Simulation summary

crystal & system & method & remark & gallium-71 quadrupolar coupling C_Q [MHz] & quadrupolar asymmetry parameter η$_{Q}$ \\
\hline
amorphous gallium zinc oxide with an atomic Ga:Zn ratio of 5:1 & Ga atom (bonded to 5 O; 3.99 Å from the defect) at an O vacancy (charge 0; the missing O was bonded to 3 Ga; nearest metals Ga at 1.6 Å, Ga at 1.7 Å, Ga at 2.1 Å, Zn at 2.8 Å and Ga at 3.0 Å) & DFT-r2SCAN & such values missed their lab check; a learned potential made the glass & -16.3 & 0.59 \\